Calculated properties

compound, space group, method, energy of formation [eV per atom]
TiTa2AlC2 (titanium tantalum aluminum carbide), "P6_3/mmc, No. 194", DFT-r2SCAN, -0.77